Calculated properties

We ran r²SCAN on r²SCAN+rVV10 geometries on a surface Cu atom (bonded to H and 9 Cu, and to Si of the adsorbate; 0.1 Å above the adsorbate-free surface's top heavy atom) beside the adsorbed product of the step SiH2Cl2 → SiH2Cl* + Cl* on bare Cu(111) (coverage 1.14 per nm²) (remark: the product may have lower forms) and found that its Bader charge of Cu (ground state) is 0.04 e and its Bader charge of Cu (with the core hole, counting its charge) is 0.56 e.
We ran DFT (r2SCAN) on an extra Cu atom in hydrogenated amorphous silicon carbonitride (SiCN:H) with 21% H (charge 0, mean over cells' lowest sites) (remark: the glass is a bond-switching model; charge or spin leaves the guest in some cells; the guest binds to a flaw of the glass in some cells) and found that its Bader charge of Cu is 0.24 e and its net spin moment is 1 μB.